[PBE] Au3Cd (Pm-3m), neutral Cd vacancy, 32-atom cell (remark: doubtful): DOS within ~0.4 eV of EF = 0.338 states/eV per atom
[r²SCAN+D3(BJ)] orthorhombic SiS₂, substitutional Al on the Si site (AlSi), sublattice concentration 1/16 (remark: doubtful): cell spin magnetic moment = 0.154 Bohr magnetons, maximum atom-resolved spin moment = 0.014 Bohr magnetons